[MACE-MPA-0 (machine-learned potential)] CdZnO2 (P4/mmm, no. 123), (100)-plane biaxial strain: +2.4% (remark: without LO-TO splitting): highest Γ-point phonon frequency = 406 cm-1
[SevenNet-0 (machine-learned potential)] RhHfSi (P-62m, no. 189) (remark: without LO-TO splitting): highest Γ-point phonon frequency = 338 cm-1
[PET-OMat-S (machine-learned potential)] Sr2MnReSb4 (I-4m2) (remark: without LO-TO splitting): highest Γ-point phonon frequency = 213 cm-1
[vdW-DF] Rh3LaSi2 (P6/mmm, no. 191) (remark: without LO-TO splitting): highest Γ-point phonon frequency = 366 cm-1